bare Rh(111), loss peak (mostly the antisymmetric deformation of CH3 bonded to N) in the infrared difference spectrum (after less before, reacting groups only, field normal to the surface, 20 cm-1 line width) of the step NMe2* + H* → HNMe2 (earlier: HNMe2 dissociates at a bond to H), 1.0 nm² cell; r2SCAN+rVV10 (remark: not checked against measurements; the product may have lower forms); IR intensity loss per cell (equivalent single line of the same peak height): 4.0 km/mol